Simulation summary

Calculations on a (0 1 0) slab of InGa3AlP5 [Cm, No. 8] (film thickness 7.8 Å) with r²SCAN yield an electron affinity of 4.07 eV.
Calculations on Rh on the Pt site (Rh_Pt) (site 3 of 3) in tetragonal Pt3Al [P4/mbm, No. 127] (1/24 substitution) with r²SCAN yield an a of 5.469 Å, a lattice constant c of 7.862 Å, an average of the 12 shortest interatomic distances from the doping site of 2.715 Å and a relative change in volume per atom of -0.315 %.
Calculations on the neutral F self-interstitial (F_i) in SrCrF5 [C2/c, No. 15] (28-atom supercell) with r²SCAN yield a largest displacement of a host atom of 1.118 Å.
With r²SCAN, we obtain for a (1 0 0) slab of Ti3In [I4/mmm, No. 139] (film thickness 4.0 Å) an electronic DOS in a window of about ±0.2 eV centered on the Fermi energy of 1.321 states/eV per atom.
With vdW-DF-cx, we obtain for Sr on the Y site (Sr_Y) in YMnNi4 [F-43m, No. 216] (1/4 substitution) an electronic DOS in a window of about ±0.4 eV centered on the Fermi energy of 0.877 states/eV per atom, a spin polarization around the Fermi energy of -35.56 %, a cell spin magnetic moment of 22.52 Bohr magnetons and a maximum spin magnetic moment on a single atom of 3.857 Bohr magnetons.
With HSE06+D3(BJ), we obtain for Cl on the Se site (Cl_Se) (next to 3 Pt) in SnPt3S4Se4 [P-3m1, No. 164] (x_Cl = 6.25%) a calculated largest energy gap near the Fermi level of 0.705 eV and a calculated ε(lowest unoccupied) − ε(highest occupied) of 0.000 eV.
Calculations on a (0 0 1) slab of SrYO [C2/m, No. 12] (film thickness 7.8 Å) with GGA-PBEsol yield an electronic DOS in a window of about ±0.2 eV centered on the Fermi energy of 0.784 states/eV per atom.
Calculations on MoPt3Ni3 [P63/m, No. 176] with r²SCAN yield an a of 7.056 Å, a lattice constant c of 4.317 Å, a D_calc of 15.30 g cm⁻³, an average nearest-neighbor distance ⟨dNN⟩ of 2.548 Å and a shortest interatomic distance of 2.530 Å.
With r²SCAN, we obtain for neutral antisite Sn on the Zr sublattice (Sn_Zr) in a sheet of ZrSnS4 (36-atom supercell) an E_vac − E_VBM of 7.02 eV.
With BLYP, we obtain for Al on the vanadium site (Al_V) in kagome-staircase Ni3V2O8 (1/4 substitution) (remark: doubtful: it includes the strain energy of another functional's geometry) a substitution energy E_sub of 1.61 eV.
Calculations on a (0 1 0) slab of La3RuSn [P21/m, No. 11] (film thickness 10.9 Å) with HISS yield a work function of 2.04 eV.
With mBEEF, we obtain for a (0 1 0) slab of ordered In0.4Al0.6As [Cm, No. 8] (film thickness 4.1 Å) an electron affinity of 3.69 eV.